Task: estimate the WC result for the (100) facet of silver selenide (Cmcm) (9.0 Å film).
Answer: electron affinity 4.66 eV

Q: What does LDA give for a two-dimensional structure of ordered In0.75Ga0.25S (Cm) (2 layers) (remark: doubtful)?
A: The ionization potential is 6.20 eV.

Task: estimate the PBE result for the (010) facet of WVO4 (Cmmm) (3.4 Å film).
Answer: density of states within about 0.2 eV of the Fermi level 0.672 states/eV per atom, spin polarisation near the Fermi level 68.93 % and largest spin moment on one atom 2.047 μB

Task: estimate the PBE+D3(BJ) result for the (11-20) facet of ordered MgCl1.5Br0.5 (P-6m2) (6.5 Å film).
Answer: ionization potential 6.66 eV